crystal & system & method & remark & result \\
\hline
Si2H6 adsorbed on Si-terminated MnP-type RhSi(011) (axes b < a < c) precovered with 4.4 CH2CHCH2 per nm² & A = 1.58 nm² & rev-vdW-DF2 & an adsorbed state may be short-lived & maximum Si–H bond distance in the adsorbate 1.50 angstrom; silicon–silicon bond length in the adsorbate 2.34 angstrom \\
Si2H6 adsorbed at 3.4 acac nm⁻² precoverage on the Si-terminated CoSi2(111) surface & 1.49 nm² cell, acac: acetylacetonate & rev-vdW-DF2 & the layer has a lower arrangement that the search missed & maximum Si–H bond distance in the adsorbate 1.50 angstrom; silicon–silicon bond length in the adsorbate 2.35 angstrom \\
Si2H6* on TaSi2(10-12) (Si-terminated) with 9.2 Cl per nm² pre-adsorbed & A = 1.53 nm² & rev-vdW-DF2 & the surface itself rearranges; the layer rearranges into a lower form than its reference; it may split as it lands; may include a further rebuilding of the surface; the layer is metastable & maximum Si–H bond distance in the adsorbate 1.50 angstrom; silicon–silicon bond length in the adsorbate 2.35 angstrom \\
Si2H6 adsorbed on Si-terminated tetragonal MoSi2(112) precovered with 2.4 (CH3)3CN per nm² & 1.65 nm² cell & rev-vdW-DF2 & - & maximum Si–H bond distance in the adsorbate 1.50 angstrom; silicon–silicon bond length in the adsorbate 2.35 angstrom \\
SiH3CH3* on Si-terminated Mo3Si(110) precovered by CH3* at 7.4 nm⁻² & A = 1.35 nm² & rev-vdW-DF2 & the layer rearranges into a higher form than its reference, and a lower one may exist; the layer has a lower arrangement that the search missed & maximum Si–H bond distance in the adsorbate 1.77 angstrom \\